Calculated properties

compound; symmetry; method; result
Ga2RhSc; Cmcm; r2SCAN; "interband ε2 (3 eV) 12; interband ε2 (5 eV) 9.0"
Au4AgSr; F-43m; r2SCAN; "interband ε2 (3 eV) 7.2; interband ε2 (5 eV) 3.6"
Ti2NiAl; P4/mmm; r2SCAN; "interband ε2 (3 eV) 18; interband ε2 (5 eV) 8.4"
ZnAg2La; Fm-3m; r2SCAN; "interband ε2 (0.5 eV) 27; interband ε2 (0.75 eV) 24; interband ε2 (1 eV) 23; interband ε2 (1.25 eV) 30; interband ε2 (1.5 eV) 30; interband ε2 (2 eV) 11"
PtNi2LaB; Imma; r2SCAN; "interband ε2 (3 eV) 12; interband ε2 (5 eV) 7.7"
V3Fe; Pm-3n; r2SCAN; "interband ε2 (0.5 eV) 104; interband ε2 (0.75 eV) 92; interband ε2 (1 eV) 74; interband ε2 (1.25 eV) 66; interband ε2 (1.5 eV) 55; interband ε2 (2 eV) 34"
Hf3CP; Cmcm; r2SCAN; "interband ε2 (0.5 eV) 33; interband ε2 (0.75 eV) 31; interband ε2 (1 eV) 28; interband ε2 (1.25 eV) 28; interband ε2 (1.5 eV) 26; interband ε2 (2 eV) 19"
Fe2CrV5; I4/mmm; r2SCAN; "interband ε2 (3 eV) 25; interband ε2 (5 eV) 9.5"
Zn5Y4Ba; P4/mmm; r2SCAN; "interband ε2 (0.5 eV) 49; interband ε2 (0.75 eV) 30; interband ε2 (1 eV) 19; interband ε2 (1.25 eV) 18; interband ε2 (1.5 eV) 18; interband ε2 (2 eV) 17"
Pt2Rh2Mo; C2/m; r2SCAN; "interband ε2 (0.5 eV) 150; interband ε2 (0.75 eV) 96; interband ε2 (1 eV) 67; interband ε2 (1.25 eV) 54; interband ε2 (1.5 eV) 57; interband ε2 (2 eV) 50"
Ga3AuPt4Y2; P-4m2; r2SCAN; "interband ε2 (3 eV) 9.0; interband ε2 (5 eV) 7.5"
Y7Ge3N2; Cmmm; r2SCAN; "interband ε2 (3 eV) 13; interband ε2 (5 eV) 8.8"